{"compound": "gas-phase dissociative electron attachment e⁻ + SnMe3(NMe2) → SnMe2(NMe2) + CH3⁻", "method": "CCSD(T)//ωB97X-D3(BJ)", "remark": "not checked against measurements", "thermochemical threshold energy at 0 K [eV]": 2.79}
{"compound": "the gas-phase dissociative electron attachment e⁻ + Pt(NH2)(acac) → Pt(acac) + NH2⁻", "system": "acac: acetylacetonato", "method": "r²SCAN-D4//ωB97X-D3(BJ)", "remark": "not checked against measurements", "thermochemical threshold energy at 0 K [eV]": 3.23}
{"compound": "gas-phase dissociative ionization e⁻ + GaMe2(iPr-amd) → GaMe2 + iPr-amd⁺ (rearranged) + 2 e⁻", "system": "iPr-amd: N,N'-diisopropylacetamidinato", "method": "PBE0-D3(BJ)//ωB97X-D3(BJ)", "remark": "not checked against measurements", "thermochemical threshold energy at 0 K [eV]": 9.75}
{"compound": "dissociative ionization of gaseous Si(CMe3)Cl3 by electron impact, giving neutral SiCl3, the tert-butyl cation and 2 outgoing electrons", "method": "CCSD(T)//ωB97X-D3(BJ)", "remark": "not checked against measurements", "thermochemical threshold energy at 0 K [eV]": 10.56}
{"compound": "the gas-phase dissociative ionization e⁻ + Nb(iPr)Cl4 → NbCl4⁺ + iPr + 2 e⁻", "method": "r²SCAN-D4//ωB97X-D3(BJ)", "remark": "not checked against measurements", "thermochemical threshold energy at 0 K [eV]": 8.95}
{"compound": "gas-phase dissociative ionization e⁻ + Zr(SiMe3)(OMe)3 → Zr(OMe)3⁺ + SiMe3 + 2 e⁻", "method": "B2GP-PLYP-D3(BJ)//ωB97X-D3(BJ)", "remark": "not checked against measurements", "thermochemical threshold energy at 0 K [eV]": 8.42}
{"compound": "gas-phase ion-pair formation e⁻ + SeCl(NMe2) → SeCl⁻ + NMe2⁺ (rearranged) + e⁻", "method": "r²SCAN-D4//ωB97X-D3(BJ)", "remark": "not checked against measurements", "thermochemical threshold energy at 0 K [eV]": 5.84}
{"compound": "gas-phase ion-pair formation e⁻ + Hf(NHMe)(NMe2)3 → Hf(NHMe)(NMe2)2⁺ + NMe2⁻ + e⁻", "method": "ωB97M-V//ωB97X-D3(BJ)", "remark": "not checked against measurements", "thermochemical threshold energy at 0 K [eV]": 8.95}